DFT results

Mg2ZrTi (P4mm) by r²SCAN+rVV10 => density of states N(E) averaged over approximately E_F ± 0.2 eV 0.573 states/eV per atom, average electron speed at the Fermi level 3.592 10⁵ m/s
Zr2AuZn (Pmm2) by M11-L => density of states N(E) averaged over approximately E_F ± 0.2 eV 0.958 states/eV per atom, average electron speed at the Fermi level 2.689 10⁵ m/s
HfTi2In3 (P-3m1) by PBEsol+SOC => density of states N(E) averaged over approximately E_F ± 0.2 eV 0.935 states/eV per atom
V2WGe2Si4 (C222) by HSE06 => density of states N(E) averaged over approximately E_F ± 0.2 eV 0.225 states/eV per atom
PdNi2AgSn2 (Cmmm), (100) biaxial strain, ε = +2.4% by HSE06 => density of states N(E) averaged over approximately E_F ± 0.2 eV 0.404 states/eV per atom, strain-induced change in total energy 8.097 meV per atom, mean in-plane normal stress in the tension-positive convention 3.071 GPa
Mn3Co4Pb (I4/mmm) by HSE06 => density of states N(E) averaged over approximately E_F ± 0.2 eV 0.427 states/eV per atom, spin polarisation of the electronic states near the Fermi level -35.81 %, largest on-site spin moment 4.172 Bohr magnetons
TiSi2Se6 (P-31m) by LAK => density of states N(E) averaged over approximately E_F ± 0.2 eV 0.189 states/eV per atom
Nb2AlC (R-3m) by WC => density of states N(E) averaged over approximately E_F ± 0.2 eV 0.539 states/eV per atom, average electron speed at the Fermi level 4.142 10⁵ m/s
MoWN2 (P-6m2), on the lattice of ZrWN2 by LDA => density of states N(E) averaged over approximately E_F ± 0.2 eV 0.789 states/eV per atom, average electron speed at the Fermi level 4.110 10⁵ m/s
V5Ni (Cmmm), at 1.5 GPa by N12 => density of states N(E) averaged over approximately E_F ± 0.2 eV 1.274 states/eV per atom
WC-type tantalum carbide (P-6m2), +3.38% [11-20]/[1-100] shear strain by PBEsol => density of states N(E) averaged over approximately E_F ± 0.2 eV 0.810 states/eV per atom, average electron speed at the Fermi level 3.748 10⁵ m/s, strain-induced change in total energy 7.088 meV per atom, shearing stress (τ) 5.895 GPa
HgSnSe (Cmme), at 3 GPa by AM05 => density of states N(E) averaged over approximately E_F ± 0.2 eV 0.139 states/eV per atom
HfTiRuN3 (I4mm), with the lattice vectors of HfTiNbN3 by HSE06 => density of states N(E) averaged over approximately E_F ± 0.2 eV 0.176 states/eV per atom
Ti3CoRh2 (P4/mmm) by PBEsol => density of states N(E) averaged over approximately E_F ± 0.2 eV 1.154 states/eV per atom, spin polarisation of the electronic states near the Fermi level 5.74 %, polycrystalline shear modulus in the Voigt-Reuss-Hill approximation 59.49 GPa, Young's modulus (Voigt–Reuss–Hill average) 162.3 GPa, C11 286.2 GPa, C12 142.2 GPa
BaAl2 (Fd-3m) by r²SCAN+rVV10 => density of states N(E) averaged over approximately E_F ± 0.2 eV 0.513 states/eV per atom
AgBrCl (P2_1/m) by rVV10 => density of states N(E) averaged over approximately E_F ± 0.2 eV 0.703 states/eV per atom
ZrTa2Ge2Si4 (C222) by PBEsol => density of states N(E) averaged over approximately E_F ± 0.2 eV 0.217 states/eV per atom, polycrystalline shear modulus in the Voigt-Reuss-Hill approximation 130.3 GPa, Young's modulus (Voigt–Reuss–Hill average) 310.8 GPa, ν_VRH 0.193, v_L (polycrystal) 6.329 km s⁻¹, transverse wave speed c_T in a polycrystalline solid 3.905 km s⁻¹
Hf5Ni3 (P4/mmm) by r2SCAN => density of states N(E) averaged over approximately E_F ± 0.2 eV 0.791 states/eV per atom
SrAgSi3 (I4mm) by r²SCAN-L => density of states N(E) averaged over approximately E_F ± 0.2 eV 0.225 states/eV per atom
Zr2Si2TeSe (P4mm), (110) biaxial strain, ε = -1% by LAK => density of states N(E) averaged over approximately E_F ± 0.2 eV 0.117 states/eV per atom
delafossite PdCoO2, (0001) biaxial strain, ε = +2.4% by LDA => density of states N(E) averaged over approximately E_F ± 0.2 eV 0.166 states/eV per atom, average electron speed at the Fermi level 5.188 10⁵ m/s, strain-induced change in total energy 13.34 meV per atom, mean in-plane normal stress in the tension-positive convention 8.995 GPa
omega-titanium by rSCAN (remark: doubtful: the average over energy may be far from the value at the Fermi level itself, and can even change the other way) => density of states N(E) averaged over approximately E_F ± 0.2 eV 0.838 states/eV per atom
Sc2HfIn3 (P4/mmm) by LDA => density of states N(E) averaged over approximately E_F ± 0.2 eV 0.938 states/eV per atom
LaTiN2 (P4/mmm) by r2SCAN => density of states N(E) averaged over approximately E_F ± 0.2 eV 0.348 states/eV per atom, average electron speed at the Fermi level 3.392 10⁵ m/s, directionally averaged bare plasma frequency 3.025 eV, Drude ħω_p (ab-plane component) 1.950 eV, c-axis Drude plasma frequency 4.455 eV, (ρλ)_avg over directions 23.86 10⁻¹⁶ Ω m²
TaMo6 (R-3m), (0001) biaxial strain, ε = +2% by OFR2 => density of states N(E) averaged over approximately E_F ± 0.2 eV 0.524 states/eV per atom, strain-induced change in total energy 14.92 meV per atom, mean in-plane normal stress in the tension-positive convention 7.802 GPa
Sr2CoAuO (P4/mmm) by PBEsol => density of states N(E) averaged over approximately E_F ± 0.2 eV 0.462 states/eV per atom, spin polarisation of the electronic states near the Fermi level -23.88 %, polycrystalline shear modulus in the Voigt-Reuss-Hill approximation 37.41 GPa, Young's modulus (Voigt–Reuss–Hill average) 95.46 GPa, C11 115.5 GPa, C12 27.51 GPa
LaLiZn2Al (Imm2), with the lattice vectors of LaPdZn2Al by PBEsol => density of states N(E) averaged over approximately E_F ± 0.2 eV 0.881 states/eV per atom, directionally averaged bare plasma frequency 4.602 eV, (ρλ)_avg over directions 10.30 10⁻¹⁶ Ω m²
ZnNbF6 (P312), 20 GPa by LDA => density of states N(E) averaged over approximately E_F ± 0.2 eV 1.069 states/eV per atom
In4Co (I4/mmm) by PBEsol => density of states N(E) averaged over approximately E_F ± 0.2 eV 0.618 states/eV per atom
Ti3NbRu4 (Pmmm) by LDA => density of states N(E) averaged over approximately E_F ± 0.2 eV 0.480 states/eV per atom
Pt2Ge (I4/mmm), with the lattice vectors of Pt2Si by LDA => density of states N(E) averaged over approximately E_F ± 0.2 eV 0.256 states/eV per atom, average electron speed at the Fermi level 10.22 10⁵ m/s
AgBTe2 (C2/m) by r2SCAN => density of states N(E) averaged over approximately E_F ± 0.2 eV 0.284 states/eV per atom